Computed values

crystal, space group, case, lab value, functional, result
ordered Ge0.5Si0.5C, #115, under 10 GPa pressure, -, HSE06, computed direct band gap 2.678 eV
CrB, Cmcm, -, "band gap 0 eV (orthorhombic, Bf type, metallic, no gap)", AM05, computed Eg 0.00 eV
Li2SiN2, I4/mmm, on the lattice of Li2CN2, -, AM05, me* 0.31 m0
LiAgAt2, #156, -, -, HSE06, unit-cell edge length a 4.767 Å; cell parameter along the c axis 7.700 Å; volumetric mass density 5.860 g/cm³; average nearest-neighbor distance ⟨dNN⟩ 2.895 Å; average nearest-neighbor distance around Ag (CN = 4) 2.941 Å